Simulation summary

Crystal	Symmetry	Theory	Coherence fraction κ_C/(κ_P + κ_C) at room temperature from r2SCAN BTE calculations [%]	Highest-to-lowest directional ratio of lattice thermal conductivity κ_l at room temperature obtained by solving the BTE with r2SCAN force constants	κ_lat along the lowest-conductivity axis (T = 300 K, r²SCAN) [W/m·K]	r2SCAN BTE mode-averaged phonon linewidth normalized by frequency at room temperature [%]	Direction-averaged lattice contribution to the thermal conductivity at room temperature from Boltzmann transport theory at the r2SCAN level [W/m·K]
K2Ti4O9	C2/m	Boltzmann equation in r2SCAN	24.67	3.69	1.13	2.90	2.50